| formula | symmetry | system | method | result |
|---|---|---|---|---|
| CuAu-I ordered InGaAs2 | P-4m2 | C on As's site, In and Ga in alternate (001) planes (the real alloy is mostly random), charge -1, C2v symmetry | HSE06 at r2SCAN's lattice | ⟨d(C–Ga)⟩ (defect C, 2 neighbors, 64-site cell, 1 k-point) 2.045 Å |
| β-gallium sesquioxide | - | Sn_Ga–C_O pair, defect charge -1, O site with CN = 4 and Ga site with CN = 6, C1 point symmetry | PBEsol at r2SCAN's lattice | ⟨d(C–Ga)⟩ over 2 Ga neighbors of the defect C 1.904 Å |